## GeHf5N8 in Pm
r2SCAN results
heat of formation: -1.43 eV per atom

## ordered Sn0.25Si0.75O2 in C2/m
SevenNet-l3i5 (machine-learned potential) results
heat of formation: -2.27 eV per atom

## Bi5SbSe2Te7 in P3m1
r²SCAN+D3(BJ) results
heat of formation: -0.28 eV per atom

## GdScO3 in Pmm2
PBE results
heat of formation: -3.24 eV per atom

## Si2TiV in Cmmm
r2SCAN results
heat of formation: -0.41 eV per atom

## AgCoCu in P3m1
r2SCAN results
remark: doubtful: it includes the strain energy of another functional's geometry
heat of formation: 0.27 eV per atom

## Ba2O6RuTi in C2/m
MACE-MPA-0 (machine-learned potential) results
heat of formation: -2.36 eV per atom

## AlAs3Ni4 in P-3m1, P-3m1 order with 25% unlike pairs
PBEsol results
heat of formation: -0.37 eV per atom

## BiSbTe3 in R3m
LDA results
heat of formation: -0.16 eV per atom

## ordered Sn0.5Ge0.5 in F-43m
SevenNet-l3i5 (machine-learned potential) results
heat of formation: 0.01 eV per atom

## BGe2Nb in R3m
PBE results
remark: doubtful: it includes the strain energy of another functional's geometry
heat of formation: 0.16 eV per atom

## ScZn2 in I4/mmm
revTPSS results
remark: doubtful: it includes the strain energy of another functional's geometry
heat of formation: -0.26 eV per atom